Simulation summary

crystal & space group & theory & stiffness matrix element C33 [GPa] & stiffness matrix element C44 [GPa] & Voigt-Reuss-Hill Poisson ratio ν$_{VRH}$ & v$_L$ (polycrystal) [km s⁻¹] & shear sound speed (polycrystalline) [km s⁻¹] & Θ$_D$ (elastic) [K] \\
\hline
CsNbS$_2$ & P-6m2, #187 & vdW-DF-C09 & 197.4 & 44.89 & 0.247 & 5.145 & 2.983 & 353.6 \\
ScIn$_3$C$_3$ & P6$_3$/mmc, #194 & r2SCAN & 181.1 & 73.88 & 0.251 & 5.859 & 3.378 & 448.2 \\
Y$_4$ZrN$_5$ & I4/m, #87 & r2SCAN & 379.1 & 136.6 & 0.200 & 7.802 & 4.777 & 651.5 \\
Al$_3$NiPt & P3m1, #156 & PBEsol & 308.7 & 87.88 & 0.267 & 5.903 & 3.329 & 449.8 \\
Sr$_2$ZrO$_2$Se$_2$ & I4/mmm, #139 & LDA & 122.5 & 33.61 & 0.243 & 5.351 & 3.119 & 383.1 \\
LaCu & P6$_3$/mmc, #194 & PBEsol & 19.22 & 17.20 & 0.302 & 2.533 & 1.348 & 155.4 \\
Mg$_2$Pt$_9$Ru & P4/mmm, #123 & r2SCAN & 320.5 & 110.8 & 0.320 & 4.495 & 2.312 & 312.2 \\
Ba5Sb2OSe & P4/mmm & PBEsol & 71.17 & 17.12 & 0.262 & 3.546 & 2.014 & 202.2 \\